Computed values

formula, system, functional, result
α-quartz SiO2(10-10) with 7.6 vicinal silanols per nm², "etch step (*O)3Si(OH) + HF(g) → (*O)2SiF(OH) + *OH (HF breaking the Si-O back bond), 1.31 nm² cell", r2SCAN+rVV10, Si-F distance at the transition state (a bond that the reaction forms) 1.88 Å; O-H distance at the transition state (a bond that the reaction forms) 1.04 Å; scissile F–H bond length in the transition structure 1.43 Å; scissile Si–O bond length in the transition structure 1.85 Å; lower bound on the imaginary frequency of the transition state 218 cm^-1
Si(111) surface with each topmost Si atom bonded to one H atom, "etch step (*Si)GeF3 → *SiF + GeF2(g) (GeF2 leaving), 1.15 nm² surface cell", r2SCAN+rVV10, Si-F distance at the transition state (a bond that the reaction forms) 2.10 Å; scissile Ge–F bond length in the transition structure 1.91 Å; scissile Ge–Si bond length in the transition structure 2.58 Å